DFT results

* Mn2FeCo in Pmmm, orthorhombic, ε_biax = +1% in the (001) plane: LDA average volume per atom 10.5 Å³ per atom
* HfSn3Te8 in P-3m1, trigonal: CHGNet 0.3.0+D3(BJ) (machine-learned potential) average volume per atom 30.1 Å³ per atom